Calculated properties

With WC, we obtain for monoclinic Br4GePb [C2/m, monoclinic] (remark: doubtful) a formation enthalpy of -0.8 eV per atom.